DFT results

| Compound | Case | Theory | Remark | Result |
|---|---|---|---|---|
| interstitial O at the coincidence interface of Pnma NiSi(010) with two sheets of graphene | solute density one per 1.13 nm², 4:21 coincidence cell, 12.6° rotation, graphene strained by 2.4% and 1% | rev-vdW-DF2 | not checked against measurements; an idealized interface, with no sites tried inside the graphene | segregation energy from its most stable form, which pushes one Ni off its site into an interstice, in bulk NiSi (negative if bound) (most stable site) -3.28 eV |
| oxygen atom occupying an interstitial hole at the (011) twin grain boundary in MnP-type NiSi | most stable interstitial site that displaces no host atom, one solute atom per 0.66 nm² | DFT-r2SCAN | not checked against measurements | segregation energy from its most stable form, which pushes one Ni off its site into an interstice, in bulk NiSi (negative if bound) -0.36 eV |